DFT results

| compound | space group | theory | largest effective e31 of a substrate-clamped film [C m⁻²] | (e31,f²/ε)_max [GPa] |
|---|---|---|---|---|
| ScInS2 | R3m | r²SCAN | 1.13 | 1.4 |
| LiBeN2H5F4 | Pna21 | r²SCAN | 0.42 | 3.3 |